Simulation summary

| crystal | space group | functional | remark | energy of mixing from BaGa2Se4 and BaAl2Se4 in the Cccm structure [meV/atom] |
|---|---|---|---|---|
| Ga3AlBa2Se8 | Pm | DFT (LDA) | doubtful: it includes the strain energy of another functional's geometry | 0.528 |